Calculated properties

YScN2 (C2/m)
functional: PET-OMAD-S (machine-learned potential)
lowest zone-center optical phonon frequency (negative if imaginary): 153.8 cm^-1

cubic caesium germanium iodide
functional: rev-vdW-DF2
lowest zone-center optical phonon frequency (negative if imaginary): -71.54 cm^-1

ordered Ge2.5Si0.5N4 (R-3m)
functional: MACE-MPA-0+D3(BJ) (machine-learned potential)
lowest zone-center optical phonon frequency (negative if imaginary): 162.6 cm^-1

LiNbO3-type magnesium metasilicate
functional: r2SCAN+rVV10
lowest zone-center optical phonon frequency (negative if imaginary): 283.4 cm^-1